Mg4In5Ga, (001) film, about 14 Å thick (on the ordered crystal's own axes), with Pb for the outermost In by DFT (LDA) → WF 4.05 eV
Fe7Ni2 (P-3m1, no. 164), (0001) surface plane, thickness t = 21.9 Å by DFT-PBEsol → net magnetization 2.17 μB per atom
AuSnBi (P3m1, no. 156) by OFR2 (remark: doubtful: it includes the strain energy of another functional's geometry) → E_f -0.05 eV/atom
CaCuSn (P4/nmm), (100) surface, 6.7 Å film by DFT-r2SCAN → WF 3.59 eV